(001)-oriented polar orthorhombic Hf0.5Zr0.5O2 (space group Pca2_1) between short-circuited titanium-terminated TiN(111) electrodes, 8 cation planes thick, ordered alloy, rock-salt TiN strained to fit the film, abrupt single-domain model, polarization counted from cubic fluorite, with 1/2 N added for each outermost cation at its top interface, at the top electrode by r²SCAN+rVV10 (remark: this method missed its lab check; a band edge is near the Fermi level in r2SCAN+rVV10, so carriers may spill into the film; includes any change in the interface's bonding) -> change in the interfacial barrier E_C − E_F on ferroelectric switching (P away from minus toward the electrode) 0.82 eV, Φ_n(P away from electrode) − Φ_n(P toward electrode), scaled to a thick film 0.97 eV, effective interfacial screening length 0.079 Å
wurtzite-phase Al0.67Sc0.33N(0001) layer between two platinum (111) contacts held at the same potential, 8 cation planes thick, ordered alloy with zigzag chains of the rarer cation, fcc Pt strained to fit the film, abrupt single-domain model by PBEsol on r²SCAN+rVV10 geometries (remark: the same calculation in r2SCAN+rVV10 missed its lab check; includes any change in the interface's bonding) -> change in the interfacial barrier E_C − E_F on ferroelectric switching (P away from minus toward the electrode) -0.33 eV
ferroelectric Pca2_1 Hf0.5Zr0.5O2(001) film sandwiched between W(110) electrodes under short-circuit conditions, 8 cation planes thick, ordered alloy, bcc W strained to fit the film, abrupt single-domain model, polarization counted from cubic fluorite, with 1/6 O removed for each outermost cation at its top interface, at the bottom electrode by PBEsol with a finer k-mesh on r²SCAN+rVV10 geometries (remark: the same calculation in r2SCAN+rVV10 missed its lab check; includes any change in the interface's bonding) -> change in the interfacial barrier E_C − E_F on ferroelectric switching (P away from minus toward the electrode) -0.25 eV
ferroelectric Pca2_1 Hf0.5Zr0.5O2(001) film sandwiched between Mo(110) electrodes under short-circuit conditions, 8 cation planes thick, ordered alloy, bcc Mo strained to fit the film, abrupt single-domain model, polarization counted from cubic fluorite, with 1/2 O removed for each outermost cation at its top interface, at the bottom electrode by LDA on r²SCAN+rVV10 geometries (remark: the same calculation in r2SCAN+rVV10 missed its lab check; includes any change in the interface's bonding) -> change in the interfacial barrier E_C − E_F on ferroelectric switching (P away from minus toward the electrode) 0.14 eV